Computed values

MgBeSe2 (space group I-42d, no. 122) by perturbation theory for the dielectric response (r2SCAN) → high-frequency dielectric constant ε∞ used in the polaron model 4.95
ZnInGaTe4 (space group I-4) by r2SCAN+rVV10 → atomic volume 32 A^3/atom
SrCa(TeO3)2 (space group P21/m, no. 11) by DFT-r2SCAN → ε∞ (r2SCAN) 3.60
Y2WRuB4 (space group P21/m, no. 11) by DFT-r2SCAN → root-mean-square band velocity at EF 2.65 10⁵ m/s
KLiAl2Te4 (space group I-4, no. 82) by DFT-HSE06 → theoretical E_gap 2.9 eV
AgIn3 (space group Pm-3m, no. 221) by DFT-r2SCAN → atomic volume 23 A^3/atom
ScGeS3 (space group C2/m, no. 12) by DFT-HSE06 → theoretical min. direct gap 2.07 eV
Bi2S3 (space group R-3m, no. 166), start: r²SCAN by G₀W₀@r2SCAN → min. Eg^dir (G0W0, r2SCAN start) 1.33 eV, energy difference between the lowest direct and fundamental quasiparticle gaps (G₀W₀, r²SCAN starting point) 0.00 eV [measured: Bi2S3 (Pnma): smallest direct gap 1.7 eV (electrodeposited film)]
Zr3Ru3SiP2 (space group P-62m, no. 189) by DFT-PBEsol → magnetic moment 0.0 Bohr magnetons per atom
BaCu2As2 (space group I4/mmm, no. 139) by DFT-r2SCAN → atomic volume 21 A^3/atom
YAu3 (space group Pmmn, no. 59) by r2SCAN, from the optical spectrum → conduction-electron plasma energy 4.73 eV
MnRuAl2 (space group P4/mmm, no. 123) by DFT-r2SCAN → ΔEf -0.6 eV per atom
NaMg2Au (space group Fm-3m) by DFT-r2SCAN → ΔEf -0.3 eV per atom
BiInS2 (space group R-3m, no. 166) by DFT-r2SCAN → magnetic moment 0.0 Bohr magnetons per atom
Zn(NH3)CN2 (space group P21/c) by r2SCAN+rVV10 → magnetic moment 0.0 Bohr magnetons per atom
Pb4ZnO5 (space group I-4, no. 82) by DFT-r2SCAN → mass density 8.63 g/cm^3, decomposition energy (negative if stable) 230 meV per atom, cohesive energy of the solid 3.79 eV per atom
Ba2SrZr2O7 (space group I4/mmm) by DFT-r2SCAN → magnetic moment 0.0 Bohr magnetons per atom
HfNF (space group R-3m, no. 166) by r2SCAN+rVV10 → mass density 9.19 g/cm^3, cohesive energy of the solid 6.89 eV per atom
ordered Mg0.75Cd0.25 (space group I4/mmm, no. 139) by DFT-r2SCAN → mass density 3.56 g/cm^3, decomposition energy (negative if stable) 25 meV per atom, cohesive energy of the solid 1.60 eV per atom, electronic density of states at the Fermi level N(EF) 0.38 per eV per atom
CsPd2H (space group Fd-3m) by DFT-r2SCAN → atomic volume 19 A^3/atom
cubic K2SnBr6 by DFT-r2SCAN → atomic volume 34 A^3/atom
HoAgPF (space group P4/nmm, no. 129) by DFT-r2SCAN → atomic volume 16 A^3/atom
LaTcGeSi (space group Cmcm) by DFT-r2SCAN → mass density 6.90 g/cm^3, decomposition energy (negative if stable) 23 meV per atom, cohesive energy of the solid 5.41 eV per atom, electronic density of states at the Fermi level N(EF) 0.45 per eV per atom
SnWO4 (space group I41/a, no. 88) by r2SCAN+rVV10 → mass density 7.19 g/cm^3, decomposition energy (negative if stable) 88 meV per atom, cohesive energy of the solid 5.86 eV per atom